First-principles data

r2SCAN meta-GGA run on IrSi in Pnma, Cu diffusing interstitially, cell setting with b < a < c finished: Bader atomic charge of copper in the transition-state configuration = -0.02 e, magnetic moment of Cu at the transition state = 0 Bohr magnetons, relaxation volume ΔV_rel at the transition state = 12.6 Å3, closest Cu-Si contact in the saddle-point configuration = 2.17 Å, closest Cu-Ir contact in the saddle-point configuration = 2.43 Å
r²SCAN (VASP) run on C in Fd-3m, Cu interstitial at the (111) intrinsic stacking fault, charge state +1 finished: QTAIM charge of Cu at the energetically most favorable site in the fault = 0.8 e, distance from Cu to its nearest C neighbour at the most energetically favourable site in the fault = 1.801 Å, Bader charge of Cu far from the fault = 0.7 e, shortest nearest-neighbour distance d(Cu–C) at a site remote from the fault = 1.703 Å